Calculated properties

Ba₂ZrTiN₄ (space group P4mm, No. 99), (001) in-plane biaxial strain of +1.2% / r2SCAN / energy relative to the unstrained cell: 3.285 meV/atom / mean in-plane stress, positive in tension: 2.558 GPa
K2NiF4-type Rb2MgF4 (space group I4/mmm), +3% uniaxial strain along [100], other dimensions held / r2SCAN+D3(BJ) / energy relative to the unstrained cell: 3.293 meV/atom / uniaxial stress, positive in tension: 2.558 GPa
MgZrN₂ (space group I4₁/amd, No. 141), (001) in-plane biaxial strain of -3% / r2SCAN / energy relative to the unstrained cell: 31.74 meV/atom / mean in-plane stress, positive in tension: -15.36 GPa
V₃C₂N (space group Immm, No. 71), (001) in-plane biaxial strain of +0.5% / MACE-MPA-0 (machine-learned potential) / energy relative to the unstrained cell: 0.821 meV/atom / mean in-plane stress, positive in tension: 2.931 GPa
LaIrH6 (space group R-3m), -2.4% biaxial strain in the (11-20) plane / r2SCAN / energy relative to the unstrained cell: 5.444 meV/atom / mean in-plane stress, positive in tension: -3.986 GPa
Ag2CdSiSeTe3 (space group Cm), -3.6% biaxial strain in the (100) plane / LDA / energy relative to the unstrained cell: 17.88 meV/atom / mean in-plane stress, positive in tension: -2.645 GPa
MgZnCuInS4 (space group I-4), +6.75% shear strain between [001] and [110] / r2SCAN / energy relative to the unstrained cell: 11.72 meV/atom / shear stress: 2.630 GPa
HfZrPtSe₆ (space group P3m1, No. 156), (0001) in-plane biaxial strain of +1% / sX-LDA / energy relative to the unstrained cell: 2.263 meV/atom / mean in-plane stress, positive in tension: 1.649 GPa
Y₂SiMoO₈ (space group I-4, No. 82), (001) in-plane biaxial strain of +2.4% / SevenNet-0+D3(BJ) (machine-learned potential) / energy relative to the unstrained cell: 11.27 meV/atom / mean in-plane stress, positive in tension: 6.172 GPa
Rb₂PtSe₂ (space group Immm, No. 71), +3.6% (100) biaxial strain, out-of-plane dimension fixed / SOGGA / energy relative to the unstrained cell: 12.47 meV/atom / mean in-plane stress, positive in tension: 1.836 GPa
Mg2Cd5STe6 (space group R3m), -1.2% biaxial strain in the (0001) plane / r2SCAN / energy relative to the unstrained cell: 2.172 meV/atom / mean in-plane stress, positive in tension: -0.884 GPa
MgIn2SnAs4 (space group I-42m), +1.5% biaxial strain in the (001) plane, other dimensions held / r2SCAN / energy relative to the unstrained cell: 4.665 meV/atom / mean in-plane stress, positive in tension: 1.719 GPa
SnGeSTe (space group R3m, No. 160), +2.4% (0001) biaxial strain, out-of-plane dimension fixed / r2SCAN / energy relative to the unstrained cell: 9.960 meV/atom / mean in-plane stress, positive in tension: 2.418 GPa
TeSe₂ (space group R-3m, No. 166), +1.5% strain along [1-100], no Poisson relaxation / LDA / energy relative to the unstrained cell: 1.496 meV/atom / uniaxial stress, positive in tension: 1.191 GPa
Cd5S2Se3 (space group R3m), +1% biaxial strain in the (0001) plane, other dimensions held / PET-OMat-S (machine-learned potential) / energy relative to the unstrained cell: 1.906 meV/atom / mean in-plane stress, positive in tension: 1.050 GPa
BeCdSe₂ (space group P-4m2, No. 115), (001) in-plane biaxial strain of -0.5% / r2SCAN / energy relative to the unstrained cell: 0.351 meV/atom / mean in-plane stress, positive in tension: -0.406 GPa
K₄IBrCl₂F₄ (space group Amm2, No. 38), (001) in-plane biaxial strain of -1.5% / PET-OMAD-S (machine-learned potential) / energy relative to the unstrained cell: 1.088 meV/atom / mean in-plane stress, positive in tension: -0.514 GPa
TaNi₅ (space group P-62m, No. 189), -3% uniaxial deformation along [0001] / optB86b-vdW / energy relative to the unstrained cell: 9.913 meV/atom / uniaxial stress, positive in tension: -9.214 GPa
PtSBr₂ (space group P2₁/m, No. 11), (100) in-plane biaxial strain of +2% / vdW-DF-C09 / energy relative to the unstrained cell: 3.250 meV/atom / mean in-plane stress, positive in tension: 1.084 GPa
GaAl2N2P (space group Cm), -1.2% biaxial strain in the (100) plane / r2SCAN / energy relative to the unstrained cell: 3.878 meV/atom / mean in-plane stress, positive in tension: -3.819 GPa
BeZnTe2 (space group P3m1), -1.5% biaxial strain in the (0001) plane / r2SCAN / energy relative to the unstrained cell: 4.760 meV/atom / mean in-plane stress, positive in tension: -1.978 GPa
TiPdAl (space group P6₃/mmc, No. 194), (0001) in-plane biaxial strain of -1% / PET-OMAD-S (machine-learned potential) / energy relative to the unstrained cell: 2.929 meV/atom / mean in-plane stress, positive in tension: -3.163 GPa
ScAlN2 (space group R3m), -3% biaxial strain in the (11-20) plane, other dimensions held / CHGNet 0.3.0 (machine-learned potential) / energy relative to the unstrained cell: 24.26 meV/atom / mean in-plane stress, positive in tension: -11.44 GPa
BaWF₆ (space group Fm-3m, No. 225), -1% uniaxial deformation along [001] / PBEsol / energy relative to the unstrained cell: 0.785 meV/atom / uniaxial stress, positive in tension: -1.221 GPa